Within DFT-HSE06, tetragonal cadmium gallium oxide in P-42m is found to have a B_0 of 101 GPa.

Sc2InTe in R-3m was studied in HSEsol, where its B_0 equals 70 GPa.

Within WC, monoclinic PbCs2Cl4 in C2/m is found to have a B_0 of 19 GPa.

Within DFT-r2SCAN, zinc-blende GaSb in F-43m is found to have a B_0 of 52 GPa. In the lab, it shows a bulk modulus of 56.4 GPa (single crystal, 298 K, from single-crystal elastic constants).

Within DFT-r2SCAN, trigonal Pb4Ni3Pt2 in P3m1 (lattice parameters set to Pt2Ni3Sn4 values) is found to have a B_0 of 175 GPa.

Within PET-OMAD-S (machine-learned potential), monoclinic MoNb2O8 in C2/m is found to have a B_0 of 192 GPa.

Within PET-OMat-S (machine-learned potential), hexagonal Au7Mo in P-6m2 is found to have a B_0 of 135 GPa.

orthorhombic FePd3Co2 in Pmm2 was studied in EAM (force field), where its B_0 equals 187 GPa.

rhombohedral ZnMg4SeTe4 in R3m was studied in SevenNet-l3i5 (machine-learned potential), where its B_0 equals 36 GPa.

tetragonal MnV4 in I4/m was studied in DFT-HSE06, where its B_0 equals 230 GPa.

Within DFT-PBEsol, monoclinic Ta2Ti3N4 in C2/m (4 GPa) is found to have a B_0 of 301 GPa.

Within DFT-r2SCAN, cubic HgMg3S4 in P-43m is found to have a B_0 of 60 GPa.

Within DFT-r2SCAN, cubic Ta2PbKO6 in Fm-3m is found to have a B_0 of 209 GPa.

trigonal Ge4Sn2STe5 in P3m1 was studied in DFT-PBEsol, where its B_0 equals 43 GPa.

Within PET-OMat-S (machine-learned potential), orthorhombic Al2MnGe in Cmcm is found to have a B_0 of 119 GPa.

tetragonal MnVZr2Ge2 in P-4m2 was studied in MACE-MPA-0 (machine-learned potential), where its B_0 equals 136 GPa.

Within PET-OMAD-S (machine-learned potential), orthorhombic CuLuBaTe3 in Cmcm is found to have a B_0 of 37 GPa.

Within PET-MAD-S 1.6 (machine-learned potential), trigonal Mg7HgS6Se2 in P3m1 is found to have a B_0 of 54 GPa.

Ti2Nb2FeAl7 in Imm2 was studied in PET-OMat-S (machine-learned potential), where its B_0 equals 120 GPa.

tetragonal Ag9Cr2Ti in P4/mmm (lattice parameters set to TiCr2Pt9 values) was studied in DFT-PBEsol, where its B_0 equals 220 GPa.

Within MACE-MPA-0 (machine-learned potential), orthorhombic BiCuTe3 in Cmc21 is found to have a B_0 of 40 GPa.

TiAl3-type InPd3 in I4/mmm was studied in DFT-r2SCAN, where its B_0 equals 161 GPa.

Within SevenNet-0 (machine-learned potential), HfPdNiAl in P63mc is found to have a B_0 of 154 GPa.

Nb2CoAl3 in R-3m was studied in DFT-HSE06, where its B_0 equals 176 GPa.